First-principles data

At the r2SCAN with HSE06 band edges level, a H$_\text{i}$ center in rhombohedral Lu$_{3}$ScO$_{6}$ (R$\bar{3}$, rhombohedral) (growth conditions giving the lowest defect formation energy) shows a formation energy E$_{f}$ of the defect with charge +1 for a Fermi level at the top of the valence band of -1.62 eV and a formation energy E$_{f}$ of the defect with charge -1 for a Fermi level at the top of the valence band of 5.46 eV.
At the r2SCAN+rVV10 level, monoclinic FeSb$_{2}$Se$_{4}$ (C2/m, monoclinic) shows an electron affinity of the monolayer of 3.85 eV, a layer thickness between outermost atomic planes of 4.87 Å, a stacking period per layer in the parent crystal of 6.92 Å and a shortest interatomic distance between layers of 3.21 Å.
According to r2SCAN+U, an α-NiMoO$_{4}$(11$\bar{1}$) slab (2 O termination above O, from the bulk band edges) has a VBM depth below vacuum of 7.09 eV.
At the DFT (r2SCAN) level, a rhombohedral PdHfF$_{6}$(10$\bar{1}$1) slab (R$\bar{3}$, rhombohedral) (a half-occupied layer of Pd termination above F) shows an outward relaxation of surface Pd atoms relative to the slab center of -1.04 Å.